- Ge1 Mg2 O4 in Fd-3m: r2SCAN meta-GGA r2SCAN starting-point direct band gap 4.12 eV; vs lab value: Ge1 Mg2 O4 (spinel, Fd-3m): optical gap = 5.1 eV (film, spectroscopic ellipsometry)